Calculated properties

the gas-phase oxidative addition Ir(acac) + CH4 → IrH(acac)(CH3), acac: acetylacetonate
functional: transition-state theory with Eckart tunneling on PBE0-D3(BJ)//ωB97X-D3(BJ)
remark: the same calculation in ωB97M-V missed its lab check on rates; in ωB97M-V at 300 °C it's limited by collisions, so only an upper bound; overstated, as the saddle lies below the reactants; may be far slower at low pressure
log₁₀[k$_{∞}$(100 °C)/(cm³ molec⁻¹ s⁻¹)]: -9.2
log₁₀[k$_{∞}$(200 °C)/(cm³ molec⁻¹ s⁻¹)]: -9.2
log₁₀[k$_{∞}$(300 °C)/(cm³ molec⁻¹ s⁻¹)]: -9.2
log₁₀[k$_{∞}$(400 °C)/(cm³ molec⁻¹ s⁻¹)]: -9.1

the gas-phase protolysis Ir(acac)(CO)2 + HBr → IrBr(CO)2 + Hacac, Hacac: acetylacetone (enol), acac: acetylacetonate
functional: transition-state theory with Eckart tunneling on ωB97M-V//ωB97X-D3(BJ)
remark: this method missed its lab check on rates
log₁₀[k$_{∞}$(100 °C)/(cm³ molec⁻¹ s⁻¹)]: -21.9
log₁₀[k$_{∞}$(200 °C)/(cm³ molec⁻¹ s⁻¹)]: -20.1
log₁₀[k$_{∞}$(300 °C)/(cm³ molec⁻¹ s⁻¹)]: -19.0
log₁₀[k$_{∞}$(400 °C)/(cm³ molec⁻¹ s⁻¹)]: -18.1

homogeneous gas reaction in which SiBr$_{4}$ and In(CH$_{3}$)$_{3}$ swap ligands to yield SiBr$_{3}$CH$_{3}$ and In(CH$_{3}$)$_{2}$Br
functional: transition-state theory with Eckart tunneling on r2SCAN-D4//ωB97X-D3(BJ)
remark: not checked against measurements
log₁₀[k$_{∞}$(100 °C)/(cm³ molec⁻¹ s⁻¹)]: -29.1
log₁₀[k$_{∞}$(200 °C)/(cm³ molec⁻¹ s⁻¹)]: -26.2
log₁₀[k$_{∞}$(300 °C)/(cm³ molec⁻¹ s⁻¹)]: -24.4
log₁₀[k$_{∞}$(400 °C)/(cm³ molec⁻¹ s⁻¹)]: -23.0

gas-phase abstraction reaction of HfF$_{4}$ with SiCl$_{3}$ to give HfF$_{3}$ and SiCl$_{3}$F
functional: transition-state theory with Eckart tunneling on r2SCAN-D4//ωB97X-D3(BJ)
remark: not checked against measurements; part of the path wasn't followed, so the barrier may be higher; strong spin-orbit coupling is left out
log₁₀[k$_{∞}$(100 °C)/(cm³ molec⁻¹ s⁻¹)]: -17.4
log₁₀[k$_{∞}$(200 °C)/(cm³ molec⁻¹ s⁻¹)]: -16.8
log₁₀[k$_{∞}$(300 °C)/(cm³ molec⁻¹ s⁻¹)]: -16.4
log₁₀[k$_{∞}$(400 °C)/(cm³ molec⁻¹ s⁻¹)]: -16.1

protonolysis reaction SiCl(CH$_{3}$)(OH)$_{2}$(g) + H$_{2}$O(g) → SiCl(OH)$_{3}$(g) + CH$_{4}$(g)
functional: transition-state theory with Eckart tunneling on r2SCAN-D4//ωB97X-D3(BJ)
remark: the same calculation in ωB97M-V missed its lab check on rates; a lower saddle may exist
log₁₀[k$_{∞}$(100 °C)/(cm³ molec⁻¹ s⁻¹)]: -34.3
log₁₀[k$_{∞}$(200 °C)/(cm³ molec⁻¹ s⁻¹)]: -30.3
log₁₀[k$_{∞}$(300 °C)/(cm³ molec⁻¹ s⁻¹)]: -27.7
log₁₀[k$_{∞}$(400 °C)/(cm³ molec⁻¹ s⁻¹)]: -25.7

the gas-phase abstraction Ti(CH3)Cl3 + H → Ti(CH2)Cl3 + H2
functional: transition-state theory with Eckart tunneling on PBE0-D3(BJ)//ωB97X-D3(BJ)
remark: not checked against measurements
log₁₀[k$_{∞}$(100 °C)/(cm³ molec⁻¹ s⁻¹)]: -12.6
log₁₀[k$_{∞}$(200 °C)/(cm³ molec⁻¹ s⁻¹)]: -12.2
log₁₀[k$_{∞}$(300 °C)/(cm³ molec⁻¹ s⁻¹)]: -11.9
log₁₀[k$_{∞}$(400 °C)/(cm³ molec⁻¹ s⁻¹)]: -11.6

gas-phase silylation MoO2(acac)2 + SiHCl3 → MoO2(SiCl3)(acac) + Hacac, Hacac: acetylacetone (enol), acac: acetylacetonate
functional: transition-state theory with Eckart tunneling on PBE0-D3(BJ)//ωB97X-D3(BJ)
remark: not checked against measurements; a far lower saddle may exist; another path may be far faster
log₁₀[k$_{∞}$(100 °C)/(cm³ molec⁻¹ s⁻¹)]: -39.8
log₁₀[k$_{∞}$(200 °C)/(cm³ molec⁻¹ s⁻¹)]: -34.8
log₁₀[k$_{∞}$(300 °C)/(cm³ molec⁻¹ s⁻¹)]: -31.5
log₁₀[k$_{∞}$(400 °C)/(cm³ molec⁻¹ s⁻¹)]: -29.2

protonolysis reaction SiCl$_{2}$I$_{2}$(g) + HI(g) → SiClI$_{3}$(g) + HCl(g)
functional: transition-state theory with Eckart tunneling on CCSD(T)//ωB97X-D3(BJ)
remark: the same calculation in ωB97M-V missed its lab check on rates; its basis overbinds saddles with such heavy atoms, so the barrier is probably too low
log₁₀[k$_{∞}$(100 °C)/(cm³ molec⁻¹ s⁻¹)]: -38.7
log₁₀[k$_{∞}$(200 °C)/(cm³ molec⁻¹ s⁻¹)]: -33.5
log₁₀[k$_{∞}$(300 °C)/(cm³ molec⁻¹ s⁻¹)]: -30.0
log₁₀[k$_{∞}$(400 °C)/(cm³ molec⁻¹ s⁻¹)]: -27.5